We ran r²SCAN on a neutral Ni interstitial (Ni_i) in Al4NiIr3Y2 [P-4m2] (supercell size: 30 atoms, reference: pure elements) and found that its formation energy is 1.06 eV.
When a neutral Mg vacancy defect (VMg) (site 2 of 3) in Y3Mg5 [Cmmm] (supercell size: 32 atoms, chemical potential limit: Y-rich) is calculated with MACE-MPA-0 (machine-learned potential), the formation energy is 1.06 eV.
When a neutral O vacancy defect (VO) in NpOSe [P4/nmm] (supercell size: 24 atoms, reference: pure elements) is calculated with r²SCAN, the formation energy is 2.93 eV.
When a neutral Al vacancy defect (VAl) (8-fold site) in Al4CoRh3 [P4/mmm] (supercell size: 32 atoms, reference: pure elements) is calculated with r²SCAN, the formation energy is 2.88 eV.
When a neutral In interstitial (In_i) in In2AuNa3 [Fd-3m] (supercell size: 24 atoms, reference: pure elements) is calculated with r²SCAN, the formation energy is 0.48 eV.
We ran MACE-MPA-0 (machine-learned potential) on a neutral Ag vacancy defect (VAg) (16-fold site) in Ag5Ca [F-43m] (supercell size: 24 atoms, chemical potential limit: Ca-rich) (remark: doubtful: a label or description may not fit the structure that was computed) and found that its formation energy is 0.57 eV.
We ran r²SCAN on a neutral O vacancy defect (VO) (next to 4 Mg and 2 Zn) in ordered Mg0.75Zn0.25O [C2/c] (supercell size: 32 atoms, reference: pure elements) and found that its formation energy is 6.01 eV.
We ran HSE06 on a neutral S-on-Cl antisite defect (SCl) (next to 2 Gd) in Gd2SCl4 [C2/c] (supercell size: 28 atoms, reference: pure elements) (remark: doubtful: it includes the strain energy of another functional's geometry) and found that its formation energy is 2.73 eV.
We ran r²SCAN on a neutral Rh vacancy defect (VRh) (6-fold site) in Rh5AgSe8 [I-4m2] (supercell size: 28 atoms, reference: pure elements) and found that its formation energy is 2.19 eV.
We ran r²SCAN on a neutral Co vacancy defect (VCo) (site 1 of 2) in NiCo2Ir [I-4m2] (supercell size: 32 atoms, reference: pure elements) and found that its formation energy is 1.86 eV.
When a neutral Hf interstitial (Hf_i) in HfMnF6 [Fm-3m] (supercell size: 32 atoms, reference: pure elements) is calculated with HSE06 (remark: doubtful: it includes the strain energy of another functional's geometry), the formation energy is 7.75 eV.
When a neutral Ag vacancy defect (VAg) (4-fold site) in InAg5F8 [I-4] (supercell size: 28 atoms, reference: pure elements) is calculated with HSE06, the formation energy is 0.99 eV.
We ran mBEEF on a neutral Ba vacancy defect (VBa) in Ga2Zn2MgBa [P-3m1] (supercell size: 24 atoms, reference: pure elements) (remark: doubtful: it includes the strain energy of another functional's geometry) and found that its formation energy is 2.67 eV.
We ran GGA-PBEsol on a neutral O interstitial in RuAgO3 [Pmmm] (30-atom cell, from the pure elements) and found that its formation energy is 1.33 eV.
We ran r2SCAN+D3(BJ)-ATM+SOC on a neutral Ag interstitial (Ag_i) in Bi4AgPd3Sr2 [P-4m2] (supercell size: 30 atoms, reference: pure elements) (remark: doubtful: it includes the strain energy of another functional's geometry) and found that its formation energy is 0.80 eV.
When a neutral Te interstitial in CsRbTeSe [P3m1] (36-atom cell, from the pure elements) is calculated with HSE06 (remark: doubtful: it includes the strain energy of another functional's geometry), the formation energy is 1.16 eV.
When a neutral K vacancy defect (VK) (6-fold site) in Mn2K3O8 [R-3m] (supercell size: 26 atoms, reference: pure elements) is calculated with r2SCAN+rVV10, the formation energy is 4.37 eV.
When a neutral Mn vacancy in MnFeSi2 [P21] (32-atom cell, from the pure elements) is calculated with r²SCAN, the formation energy is 1.23 eV.
When a neutral Rh vacancy defect (VRh) in RhRu5 [R32] (supercell size: 24 atoms, chemical potential limit: Ru-rich) is calculated with GGA-PBEsol, the formation energy is 2.96 eV.
We ran SCAN+rVV10 on a neutral Ni-on-Al antisite defect (NiAl) (next to 2 Al, 8 Cu and 2 Ti) in Al2Cu4NiTi [Pmmm] (supercell size: 32 atoms, reference: pure elements) (remark: doubtful: it includes the strain energy of another functional's geometry) and found that its formation energy is 0.18 eV.
We ran r2SCAN+D3(BJ) on a neutral Mo vacancy (site 4 of 4) in Nb3Mo13 [Pm-3m] (32-atom cell, Mo-rich) (remark: doubtful) and found that its formation energy is 3.72 eV.
When a neutral Ga interstitial (Ga_i) in Ga6As5Sb [Pmm2] (supercell size: 24 atoms, reference: pure elements) is calculated with PET-OMat-S (machine-learned potential), the formation energy is 1.95 eV.
We ran LDA on a neutral Cu-on-Rh antisite defect (CuRh) (site 2 of 5) in AlCuRh14 [P4/mmm] (supercell size: 32 atoms, reference: pure elements) (remark: doubtful: it includes the strain energy of another functional's geometry) and found that its formation energy is 0.70 eV.
When a neutral N interstitial in Ir3CuAl4 [P4/mmm] (32-atom cell, from the pure elements) is calculated with r2SCAN+D3(BJ)-ATM, the formation energy is 0.72 eV.